First-principles data

At the r2SCAN+SOC level, Pt on the Al site (Pt_Al) in B2 AlPd (on 1 of 16 sublattice sites) (remark: doubtful) shows a substitution energy of 0.65 eV.

According to TM, Hf on the Ni site (Hf_Ni) in wolframite-type nickel(II) molybdate (on 1 of 4 sublattice sites) (remark: not the ground state; doubtful: it includes the strain energy of another functional's geometry) has a substitution energy of -6.06 eV.

At the MS1 level, Zn on the Pd site (Zn_Pd) (12-fold site) in AuPd8Sn6 in R-3 (on 1 of 16 sublattice sites) (remark: doubtful: it includes the strain energy of another functional's geometry) shows a substitution energy of -0.13 eV.

At the DFT-PBEsol level, Sb substituting for Se in Ag2HgSiS2Se2 in C2 (1 in 8) shows a substitution energy of 1.27 eV.